* fluorine substituting for oxygen in amorphous InGaZnO4, averaged over sites: DD-PBE0 (remark: a learned potential made the glass; not checked against measurements; some sites trap no further electrons; some of its traps are shallow in r2SCAN, and may ionise in a larger cell) (+1/-1) thermodynamic transition level below the conduction band edge -0.40 eV
* gas-phase reaction Hf(N(CH3)2)3Cp + cyclo[NHSiH2NHSiH2] → Hf(cyclo[NSiH2NHSiH2])(N(CH3)2)3 + CpH, second reactant: a molecular model of a silazane ring of two Si; surface modeled: silicon nitride: PW6B95-D3(BJ)//ωB97X-D3(BJ) (remark: not checked against measurements; a structure keeps a stray imaginary mode) activation enthalpy at 298 K relative to the separated reactants on the singlet surface 97.5 kJ/mol
* gas-phase reaction Zn(acac)2(NCMe) → Zn(acac)2 + MeCN, NCMe: acetonitrile, acac: acetylacetonato: PBE0-D3(BJ) (remark: a ligand is only loosely held) Zn-N internuclear distance to the outgoing ligand in the undissociated reactant 4.992 Å, summed Wiberg-Mayer bond order to the departing ligand 0.00, net charge on the dissociating ligand in the undissociated reactant from Bader analysis -0.01 e, non-ZPE-corrected dissociation energy to fragments in their unrelaxed geometries 29 kJ/mol
* zinc-blende InSb (space group F-43m), F on Sb's site, with the pure elements as reservoirs: rev-vdW-DF2 with HSE06 band edges (remark: an unsure finite-size correction; not checked against measurements) defect formation energy at mid-gap -2.01 eV, defect charge state q (EF at midgap) 0.00 e
* gaseous SnMe3(SiMe3)⁻, doublet, anion of: trimethyl(trimethylsilyl)tin: ωB97X-D3(BJ) (remark: the ion is at best metastable) largest C–Sn–Si bond angle 163 deg
* gaseous CF3CHCCF3: ωB97M-V//ωB97X-D3(BJ) (remark: not checked against measurements) EA_adiab 2.85 eV
* decomposition of ScCl3* to ScCl2* + Cl* on the Al/Sc termination of Al3Sc(111) in the presence of preadsorbed aluminum (16.4 atoms/nm²), in-plane cell area 1.16 nm²: harmonic transition-state theory on rev-vdW-DF2 (remark: this method missed its lab check on clean surfaces' barriers; the barrier may be too high, as the path starts above the reactants' lowest state; the surface itself rearranges; the layer rearranges into a lower form than its reference; may be too fast, as any rise to the separated fragments isn't counted) log10 of the reaction probability per incident gas molecule at 300 °C 0.0
* a-Si3N4 with 4.3 NH2/nm² and 4.3 NH/nm², reaction N-H* + HfI4 → N-HfI3* + HI, 1.16 nm² periodic slab, gas held at 10 Pa: transition-state theory on ωB97M-V//r2SCAN+rVV10 (remark: r2SCAN+rVV10 missed its lab check on sticking probabilities; its edge-sharing tetrahedra may be unusually reactive; one patch of a glass that a learned potential made; other bonds change too; the adsorbed by-product has given its proton to another atom; the slab has a lower form) log10 of the back-reaction rate constant in s⁻¹ at 250 °C 4.6
* bilayer of α-In2Se3 (fourfold side up) on α-In2Se3 (fourfold side down) in AbBcA AcBbA stacking, 4 GPa out-of-plane compression, bottom-to-top site notation, anions capitalized: rev-vdW-DF2 (remark: not checked against measurements; a layer's own planes slip at some shifts, so it may keep its form only by symmetry; sensitive to the choice of valence shells) energy (enthalpy) relative to AbBcA BaCcB stacking 404.29 meV per unit cell, vertical distance between the nearest atomic planes of adjacent layers 3.311 Å
* one adsorbed Cu atom at an A-type step (square microfacet) of Cu(111) with an alternating Cu–Al step edge: r2SCAN+rVV10 (remark: this method missed its lab check on barriers; the added element's arrangement is assumed) upper-terrace diffusion barrier (hopping) 0.061 eV, edge-diffusion activation barrier at the lower step edge (hop mechanism) 0.391 eV, step-edge crossing barrier for a downward hop, referenced to the adatom at the upper edge 0.455 eV, step-edge (Ehrlich–Schwoebel) barrier for interlayer hopping, descent saddle minus terrace saddle 0.373 eV, exchange barrier for interlayer transport down the step, measured from the upper-edge site 0.262 eV, additional step-edge barrier for exchange descent, taken as descent saddle energy minus terrace saddle energy 0.181 eV
* gas-phase reaction Se(NiPr2)2 → Se(NHiPr)(NiPr2) + propene: ωB97M-V//PBE0-D3(BJ) (remark: not checked against measurements) heat of reaction at 298 K (ΔH, negative if exothermic) 58.7 kJ/mol, Gibbs free energy of reaction at 298 K and 1 bar 1 kJ/mol, Gibbs free energy of reaction at 500 K and 1 bar -38 kJ/mol, Gibbs free energy of reaction at 700 K and 1 bar -77 kJ/mol
* a-Al2O3 (7.2 OH/nm²), Al atom (bonded to 3 C, and to O of the surface) of intact adsorbed AlEt3, at a coverage of 0.90/nm²: HSE06 ΔSCF on r2SCAN+rVV10 geometries (remark: its lab check passed, but had no case like this; one small patch, and a learned potential made the glass; the surface is metastable, as it has a lower form; its calibration, in a metal, may not carry over) Al 2p3/2 core ionization energy (relative to the vacuum level of the surface with no adsorbate, calibrated using one experimental peak) 76.80 eV